Computed values

## amorphous SiO2 surface with OH at an areal density of 4.1 nm⁻², C atom (in C8H11O2Si; bonded to 2 C and Si) of the adsorbed product of the step O-H* + SiPh(OMe)3 → O-SiPh(OMe)2* + MeOH, coverage 0.69 per nm²
HSE06 ΔSCF on r2SCAN+rVV10 geometries results
remark: not checked against measurements; one small patch, and a learned potential made the glass; the surface is metastable, as it has a lower form; the product may have lower forms
core-level C 1s binding-energy shift (relative to C bonded to 2 C and Si in gaseous SiPh(OMe)3): -0.05 eV